CoNiGe (110) surface in Pmc21, 10.0 Å film | DFT (r2SCAN) | E_surf: 1.55 J/m2
MgRh2Si in Cmcm | DFT (r2SCAN) | cell volume per atom: 14.3 Å3/atom
Mg3Cd5S6Se2 in Cm, neutral interstitial Mg, 32-atom cell, from the pure elements | hybrid DFT (HSE06) (remark: doubtful: it includes the strain energy of another functional's geometry) | defect formation enthalpy ΔH_f: 1.96 eV
ZrPt3S3Se5 in Pm | SOGGA11 | theoretical largest gap near E_F: 0.369 eV | theoretical HOMO-LUMO gap: 0.369 eV
La5As4Bi in I4/mmm | DFT (r2SCAN) | enthalpy of formation: -1.70 eV atom⁻¹
NbMo3Se4Te4 in P3m1, I incorporated on the Te sublattice (site 2 of 4), 25% I | rev-vdW-DF2 (remark: doubtful: the average over energy may be far from the value at the Fermi level itself, and can even change the other way) | density of states N(E) averaged over approximately E_F ± 0.4 eV: 0.234 states/eV per atom
KBi2SbO6 in R3, neutral vacant Bi site (site 1 of 2), 40-atom cell | AM05 | theoretical largest gap near E_F: 1.652 eV | theoretical HOMO-LUMO gap: 0.000 eV
MgTi2Pt2 in P4/mbm | hybrid DFT (HSE06) | theoretical band gap: 0.00 eV
LaSc3H4I8 in Imm2 | HSE06+D3 | ΔH_mix relative to LaHI2 (P63/mmc) and ScHI2 (P63/mmc): 27.80 meV per atom
MoPAs in C2/m | HLE17 | density of states N(E) averaged over approximately E_F ± 0.2 eV: 0.274 states/eV per atom
AgAlS2 in R-3m, (11-20) surface, 12.3 Å film | hybrid DFT (HSE06) | theoretical smallest valence-to-conduction band gap at the same k-point: 2.853 eV [observed: bulk AgAlS2 (chalcopyrite, I-42d): band gap 3.13 eV]
A15 W, Sn at a substitutional site (14-fold site), 1 in 32 | r2SCAN+SOC (remark: doubtful: it includes the strain energy of another functional's geometry) | energy of substitution: 1.99 eV